Computed values

[r2SCAN+rVV10] Ca3Fe2O5Br2 in Imm2: density = 4.21 g/cm³, energy above competing phases = 0 meV/atom, cohesive energy = 5.23 eV/atom
[r2SCAN] Au7Cd in P-6m2: density = 17.42 g/cm³, energy above competing phases = 2 meV/atom, cohesive energy = 3.20 eV/atom, states at Fermi level = 0.30 per eV per atom
[r2SCAN] LiEuAs in P-62m: density = 5.75 g/cm³, energy above competing phases = 11 meV/atom, cohesive energy = 3.41 eV/atom, states at Fermi level = 0.07 per eV per atom
[r2SCAN+rVV10] Tl2TiBr6 in I4/m: density = 5.81 g/cm³, energy above competing phases = -47 meV/atom, cohesive energy = 3.27 eV/atom